Calculated properties

DD-r2SCANH run on MgAl2O4 (C2/m) finished: difference between the lowest direct and fundamental band gaps (E_dir − Eg) in DD-r2SCANH = 0.07 eV